Calculated properties

[DFT (PBEsol)] AlLa2Mg [Fm-3m], (110)-oriented surface, 13.5 Å slab: DOS within ~0.2 eV of EF = 1.003 states/eV per atom